Computed values

At the r²SCAN level, ThFe₂Ge₂(101) (I4/mmm) (7.5 Å slab) (remark: doubtful: the cells may differ in a second way, such as a distortion that only some of them made, so their differences needn't come from the stated change) shows a vacuum work function of 4.57 eV.

According to HSEsol, HfIrCoIn(110) (F4̄3m) (9.0 Å slab) (remark: doubtful) has a vacuum work function of 4.29 eV.

At the r²SCAN level, a (0001) film of MoPt₃Pd₃ (roughly 9 angstroms thick, using the ordered phase's crystallographic axes, outermost palladium atoms replaced by nickel) shows a vacuum work function of 5.18 eV.

According to HSE12s, Sc₆IrAs₂(101̄0) (P6̄2m) (6.3 Å slab) has a vacuum work function of 3.10 eV.

At the HISS level, BaCuCrAs₂(100) (I4̄m2) (8.1 Å slab) shows a vacuum work function of 3.89 eV.

At the HSE level, a (10-10) film of Sc₃Ru₂NiSn₃ (roughly 13 angstroms thick, using the ordered phase's crystallographic axes, outermost scandium atoms replaced by titanium) shows a vacuum work function of 4.45 eV.

At the r2SCAN+SOC level, the (100) surface of Ag2Al (P4/nmm) (8.6 Å film) shows a vacuum work function of 4.11 eV.

According to GGA-PBEsol, the (110) surface of BaPtPdAl2 (Cmme) (8.9 Å film) has a vacuum work function of 3.36 eV.

At the rVV10 level, a sheet of PtNb₂Te₆ (C2/m) (2-layer slab) shows a vacuum work function of 4.76 eV.

At the BLYP level, the (100) surface of Sc2In2GaN5 (C2/m) (18.4 Å film) shows a vacuum work function of 4.63 eV.

At the r²SCAN level, Au₆CuAl₂(001) (Fmmm) (18.6 Å slab) shows a vacuum work function of 4.74 eV.

At the vdW-DF2 level, Ru₃RhCo₃(112̄0) (R3m) (6.5 Å slab) shows a vacuum work function of 4.47 eV.

According to r²SCAN, Ta₄WCr(110) (P4/mmm) (4.5 Å slab) has a vacuum work function of 4.64 eV.

According to HSE12s, ScTi₄Rh₅(110) (P4/mmm) (8.4 Å slab) has a vacuum work function of 4.21 eV.

According to GGA-PBEsol, the (100) surface of Au3Ag2In2 (C2/m) (5.9 Å film) has a vacuum work function of 4.26 eV.

According to r²SCAN, Ni₂ZrGe₂(100) (I4/mmm) (7.6 Å slab) has a vacuum work function of 4.56 eV.

According to BEEF-vdW, the (101) surface of Ru4CuAl5 (P4/mmm) (11.8 Å film) has a vacuum work function of 4.13 eV.

According to LDA, Rh₅Cu(101) (P4/mmm) (10.4 Å slab) has a vacuum work function of 5.04 eV.

At the HSE level, a (11-20) film of Ni2AgIn2 (about 9 Å thick, with Co for the outermost Ag) (remark: doubtful) shows a vacuum work function of 4.27 eV.

According to HSE, AgAl₇(112̄0) (R3̄m) (5.7 Å slab) has a vacuum work function of 4.24 eV.

According to GGA-PBEsol, NbGeAs(100) (P4/nmm) (8.9 Å slab) has a vacuum work function of 4.55 eV.

According to HSE, Cr₄AlTe₈(001) (F4̄3m) (16.6 Å slab) (remark: doubtful: this k-mesh is coarse for a metal) has a vacuum work function of 5.41 eV.

At the HSEsol level, TeSe(010) (P2₁2₁2₁) (16.4 Å slab) (remark: doubtful: this k-mesh is coarse for a metal) shows a vacuum work function of 5.12 eV.

At the HSE level, FeCo₅Ni₂(100) (I4/mmm) (5.2 Å slab) (remark: doubtful: the cells may be in different spin or electronic states, so their differences needn't come from the stated change) shows a vacuum work function of 4.22 eV.